DFT results

Within HSE06@PBE, rock-salt cesium hydride is found to have a calculated band gap of 3.2 eV. When it is measured, the band gap is 4.4 eV (at zero pressure).
orthorhombic N2SiTi3 (space group Amm2, no. 38) was studied in r2SCAN (remark: without LO-TO splitting), where its highest-frequency Γ mode without LO–TO splitting equals 675 cm^-1.